Computed values

## GaF3(01-12), fivefold site, reaction Ga* + 3 F* + 2 NMe3(g) → Ga vacancy + GaF3(NMe3)2(g) at a top Ga atom (originally bonded to 5 F), 2.01 nm² supercell
RPBE//r2SCAN+rVV10 results
remark: not checked against measurements
ΔE_overall per atom removed: 0.51 eV

## fluorinated monoclinic ZrO2(-111), with 18.0 F per nm², reaction Zr* + 4 F* + 4 Si(CH3)3(OCH3)(g) → Zr vacancy + Zr(OCH3)4(g) + 4 SiF(CH3)3(g) at a top Zr atom (originally bonded to 6 F; already out on the surface, 6.4 Å from its lattice site), in a rebuilt form of the surface, 1.33 nm² cell
ωB97M-V//r2SCAN+rVV10 results
remark: r2SCAN+rVV10 missed its lab check on which materials etch; the surface has many rebuilt forms, and lower ones may exist; the surface is metastable, as it has a lower form
ΔE_overall per atom removed: 2.31 eV